DFT (r2SCAN) run on amorphous oxide with a metal composition of In:Ga:Zn = 1:2:1, Zn atom (neighbours O at 1.94, 2.00 and 2.13 Å; H at 1.54 Å; nearest metal Zn at 2.83 Å; 1.54 Å from the defect) at an O vacancy with one H 3.9 Å away (charge -1; as H on metal; the missing O was bonded to 2 Ga and 1 Zn; the metals nearest to the vacant site are Ga at 1.3 Å, Ga at 2.1 Å, In at 2.1 Å, Ga at 3.3 Å and Ga at 3.4 Å) (remark: not checked against measurements; a learned potential made the glass; metals trap two of the electrons, and in HSE06 such forms are almost never as stable as charge +1; without the cell's charged background, about 0.2 eV higher per unit of positive charge; with the core hole its sign may differ) finished: initial-state zinc 1s core-electron binding energy minus its mean value in the film without defects = 0.57 eV, Zn 1s binding energy shift in the initial-state approximation, relative to the same atom without the defect = 0.43 eV
DD-r²SCAN run on bixbyite In2O3 (space group Ia-3), interstitial F adjacent to the In vacancy, 6-fold O-coordinated In site, mean distance 2.19 Å, total magnetic moment 2 μB for q = 0 and 1 μB for q = -1 (remark: the same atoms are lower as another defect; one charge is never the lowest (negative U)) finished: mass-weighted structural difference ΔQ = (Σ mi ΔR_i²)^½ between charge states 0 and -1 = 3.87 amu^½ Å, maximum displacement of any atom between the q = 0 and q = -1 geometries = 0.43 Å
HISS run on oxygen vacancy near the interface of germanium (001) with Al2O3, 0.4 Å into the amorphous Al2O3 from interface 1, the upper (001) face of Ge against Al2O3, at a site bonded to 1 Al + 2 Ge, Fermi level at the VBM of Ge, against O2 molecules (remark: one site in one model; not converged with the cell's size; not checked against measurements) finished: E_form(q = 0) = 3.13 eV
HSE06 on r²SCAN geometries run on amorphous oxide with a metal composition of In:Ga:Zn = 4:1:1, O atom (bonded to 4 In; 3.30 Å from the defect) at interstitial H (charge -1; as a hydroxyl; nearest metals Ga at 2.4 Å, In at 2.7 Å, In at 2.7 Å, In at 2.9 Å and In at 3.1 Å) (remark: such values missed their lab check; a learned potential made the glass; metals trap two of the electrons, and in HSE06 such forms are almost never as stable as charge +1; includes a lasting rearrangement of the glass) finished: NQCC C_Q for ¹⁷O = -2.01 MHz
rev-vdW-DF2 run on the reaction CH3OH* → CH3O* + H* on Mo(321) precovered with 3.6 N(CH3)2 per nm², 1.11 nm² cell finished: d(O–H) at the transition state for the bond being cleaved = 1.16 Å, TS imaginary mode frequency with a frozen slab (absolute value) = 957 cm⁻¹, transition-state net Bader charge of the adsorbate = -0.37 e, ΔE_ZPE‡ for the forward reaction = -0.16 eV
r²SCAN-D4//ωB97X-D3(BJ) run on WOCl4·py(g) → WOCl4(g) + py(g), py: pyridine (remark: not checked against measurements) finished: bond dissociation energy at 0 K = 0.98 eV
ωB97M-V//r²SCAN+rVV10 run on clean wurtzite ZnO(10-10) surface, ligand transfer O* + CH3COCl → O-CO(CH3)* + Cl*, which hands Cl to a top Zn atom (originally bonded to 3 O), 1.34 nm² supercell (remark: not checked against measurements) finished: adsorption energy E_ads prior to reaction, with negative values for exothermic adsorption = -0.97 eV, energy change from the separated reactants to the product = -3.14 eV, minimum ΔE_rxn over the sites sampled (separated reactants → product) = -3.24 eV
rev-vdW-DF2 run on α-cristobalite SiO2(101) slab bearing 4.9 single silanols (≡Si-OH) per square nanometer of surface, band of the antisymmetric Al-O stretch of OH bonded to Al (mixed with the bend of OH bonded to Si; one mode per cell) at the reacting site before the step Al-O-H* + Hf(NMe2)4 → Al-O-Hf(NMe2)3* + HNMe2 (earlier: AlMe3 monomer binds at O-H and loses Me as CH4, then H2O replaces the grafted group's Me with OH, releasing CH4 (twice)), 1.6 nm² surface cell (remark: such values missed their lab check in r2SCAN+rVV10) finished: harmonic vibrational frequency = 847 cm⁻¹
PBEsol on r²SCAN+rVV10 geometries run on rutile-phase TiO2 doped substitutionally with 2 La in place of Ti and interstitially with 2 Li per 8 formula units, minimum-energy configuration among those examined, no residual stress, sp. gr. P1, rutile parent-cell axes (a ≤ b) (remark: not checked against measurements; the rutile cell is partly reconstructed) finished: mean Born effective charge Z*aa of Ti = 4.66 e, ⟨Z*bb⟩ of Ti = 4.46 e, average Born effective charge of Ti along the c axis = 4.85 e, mean Born effective charge Z*aa of La = 4.50 e, ⟨Z*bb⟩ of La = 4.47 e, average Born effective charge of La along the c axis = 4.69 e
optB88-vdW//rev-vdW-DF2 run on the reaction SiH2Cl2* → SiH2Cl* + Cl* on Ni/Si-terminated NiSi(111) precovered with 1.9 dmap per nm², 1.54 nm² cell, dmap: 1-dimethylamino-2-propoxide (remark: not checked against measurements; an adsorbed state may be short-lived; only a state on top of the layer, and a chemisorbed one may have been missed; the layer has a lower arrangement that the search missed) finished: ΔEr (each adsorbed species calculated separately) = -1.37 eV
r²SCAN on r²SCAN+rVV10 geometries run on OH-terminated amorphous HfO2 (6.7 OH nm⁻²), surface Hf atom (bonded to 6 O, and to N of the adsorbate; 1.5 Å below the adsorbate-free surface's top heavy atom) beside the adsorbed product of the step O-H* + Ta(NMe2)5 → O-Ta(NMe2)4* + HNMe2, at a coverage of 0.84/nm² (remark: one small patch, and a learned potential made the glass; the product may have lower forms) finished: Q_Bader of Hf (ground state) = 2.63 e, atoms-in-molecules (AIM) charge on Hf with the core vacancy present and its charge counted = 2.75 e
LAK ΔSCF on r²SCAN geometries run on amorphous oxide with a metal composition of In:Ga:Zn = 1:4:1, nearest metal to an H on metal at an O vacancy holding two H (charge 0) (remark: not checked against measurements; a learned potential made the glass; some sites include a lasting rearrangement of the glass) finished: avg. ΔBE(Ga 2p) (11 Ga sites, vs. mean Ga BE of the defect-free film) = -0.14 eV, ΔEB(Ga 2p) relative to the Ga average in the defect-free film (minimum of 11 Ga sites) = -0.52 eV, Ga 2p chemical shift with respect to the average Ga 2p binding energy in the defect-free film, highest of 11 sites where that atom is gallium = 0.14 eV, 1-standard-deviation spread of the Ga 2p XPS chemical shift over the 11 sites at which that atom is gallium = 0.19 eV
PBE0-D3(BJ)/SMD//B3LYP-D4 run on silicon nitride wet-etch step in which H2O cleaves the Si-N bond of the model cluster SiF3-NHSi(NH2)3 in aqueous solution, extra explicit H2O: 3, medium: pure water, mechanism: associative (remark: this method missed its lab check) finished: ΔGRC relative to isolated reactants (T = 25 °C) = 5.9 kJ mol⁻¹, free-energy difference at 25 °C (first intermediate, an adduct, minus separated reactants) = 2.6 kJ mol⁻¹, second-intermediate free energy referenced to the free reactants (adduct, 25 °C) = -39.6 kJ mol⁻¹, Gibbs free energy change at 25 °C from the isolated reactants to the third transition state (transfer of hydrogen) = 5.9 kJ mol⁻¹, Gibbs energy of the third reaction intermediate (adduct) minus the summed Gibbs energies of the individual reactants at 25 °C = -20.5 kJ mol⁻¹, free-energy change at 25 °C on going from the separated reactants to the fourth transition state (in which Si–N breaks and H is transferred) = -8.0 kJ mol⁻¹
LAK on r²SCAN geometries run on amorphous oxide with a metal composition of In:Ga:Zn = 1:1:4, In atom (neighbours O at 2.03 and 2.05 Å; H at 2.30 Å; nearest metal Zn at 3.17 Å; 2.3 Å from the defect) with the most spin in its sphere at an O vacancy holding one H (charge 0; as H on metal; the missing O was bonded to 1 In and 2 Zn; nearest metals Zn at 1.8 Å, Zn at 1.9 Å, In at 2.5 Å, Zn at 2.8 Å and In at 3.0 Å) (remark: not checked against measurements; a learned potential made the glass; the isotropic part lacks core polarization; this form is never the stable one in HSE06) finished: ¹¹⁵In hyperfine tensor average (Axx + Ayy + Azz)/3 = 6652 MHz, smallest-magnitude eigenvalue of the In-115 hyperfine matrix = 6543 MHz, A_mid(¹¹⁵In) (hyperfine principal value of intermediate magnitude) = 6554 MHz, ¹¹⁵In HFCC (largest-magnitude principal component) = 6858 MHz
rev-vdW-DF2 on r²SCAN+rVV10 geometries run on single F atom interacting with a free-standing graphene sheet with one C vacancy (remark: r2SCAN+rVV10 missed the one such barrier measured; partly strain, at r2SCAN+rVV10's lattice constant) finished: transition-state energy for passing through, relative to an adatom on the pristine sheet = 0.02 eV
hybrid DFT (HSE06) run on hexagonal GaN, substitutional Li impurity at the Ga site adjacent to a substitutional Ge impurity at the Ga site, charge +1, spin 1, about C1 symmetry, nucleus: N with 3 Ga at 1.95 to 1.96 Å and 1 Li at 2.22 Å, 3.54 Å from the atom with the most spin finished: ¹⁴N isotropic hyperfine coupling constant = 12.6 MHz, ¹⁴N anisotropic hyperfine constant b (A∥ = a + 2b) = 17.7 MHz, CQ(¹⁴N) = 4.44 MHz, ηQ = 0.03, site spin magnetisation (Voronoi-cell integration) = 0.765 electrons, s-projected spin magnetization within the atom's PAW sphere = 0.019 electrons
r²SCAN ΔSCF on r²SCAN+rVV10 geometries run on bare W(110), N atom (bonded to 2 C and Si, and to W of the surface) of intact adsorbed trimethyl(pyrrolidino)silane, coverage 0.88 per nm² (remark: its lab check passed, but had no case like this) finished: N 1s BE (vs. EF, one-point calibration to experiment) = 399.33 eV
HSE06 on r²SCAN geometries run on amorphous In-Ga-Zn oxide (In:Ga:Zn = 5:1:6), O atom (bonded to 2 In and 2 Zn; 3.36 Å from the defect) at an O vacancy (charge 0; the missing O was bonded to 4 Zn; nearest metals Zn at 1.5 Å, Zn at 1.6 Å, Zn at 1.7 Å, Zn at 2.9 Å and Zn at 3.2 Å) (remark: such values missed their lab check; a learned potential made the glass) finished: NQCC C_Q for ¹⁷O = 5.77 MHz
DFT (r2SCAN) run on amorphous indium-zinc oxide (5:1 In:Zn), O atom (bonded to 3 In and 1 Zn; 2.95 Å from the defect) at interstitial H (charge -1; as a hydroxyl; nearest metals Zn at 2.2 Å, In at 2.3 Å, In at 2.6 Å, In at 2.8 Å and In at 3.4 Å) (remark: such values missed their lab check; a learned potential made the glass; it may ionize in a larger cell; metals trap two of the electrons, and in HSE06 such forms are almost never as stable as charge +1) finished: NQCC C_Q for ¹⁷O = -2.32 MHz, asymmetry parameter η of the electric field gradient tensor = 0.63
HSE06 ΔSCF on r²SCAN geometries run on cubic Sc2O3, substitutional Mg impurity at the Sc site adjacent to a substitutional F impurity at the O site, charge 0, on the Sc site with 6 O at 2.12 Å, atom: F with 3 Sc at 2.17 to 2.28 Å, 1 Mg at 2.20 Å and 5 O at 2.68 to 2.76 Å, part of the defect (remark: such values missed their lab check, which had only other elements) finished: F 1s core-level shift with respect to F_O in the +1 charge state = -0.51 eV
RPBE run on Si diffusing along the (11-22)[1-100] STGB of hcp Ru (remark: the same calculation in r2SCAN missed its lab check) finished: energy difference between substitutional Si and the most stable state of Si there = 0.00 eV, E(Si_Ru + V_Ru pair) − E(most stable Si state there) = 1.86 eV, ΔE_int for Si (interstitial or interstitialcy, relative to the most stable Si state there) = 1.56 eV
r²SCAN ΔSCF run on InGaZnO4 in the amorphous state, metal atom (of those within 4 Å) whose 1s level changes most at an O vacancy (charge +2) (remark: not checked against measurements; a learned potential made the glass; without the cell's charged background, about 0.2 eV higher per unit of positive charge; some sites include a lasting rearrangement of the glass) finished: avg. ΔBE(Zn 2p) (23 sites bonded to 4 O, vs. mean Zn BE of the defect-free film) = 0.35 eV
RPBE//rev-vdW-DF2 run on reaction Co(iPr-amd)2* → Co(CH3CH(CH3)NC(CH3)NC(CH3)CH3)(iPr-amd)* + H* on Co/Si-terminated CoSi(100) precovered with 5.1 Cl per nm², 1.56 nm² cell, iPr-amd: N,N'-diisopropylacetamidinate (remark: may be bound too weakly, as this method favours another spin; it binds differently on the clean surface) finished: change in apparent activation energy relative to the clean surface, both measured from the gas phase = 1.73 eV
LAK on r²SCAN geometries run on amorphous indium-gallium oxide (1:2 In:Ga), In atom (bonded to 6 O; to 5 O without the defect; 2.55 Å from the defect) at interstitial H (charge +1; as a hydroxyl; nearest metals Ga at 2.3 Å, In at 2.6 Å, In at 2.6 Å, Ga at 2.7 Å and Ga at 2.7 Å) (remark: such values missed their lab check, which had only other elements; a learned potential made the glass; the sign means little, as η is near 1) finished: ¹¹⁵In C_Q = -235 MHz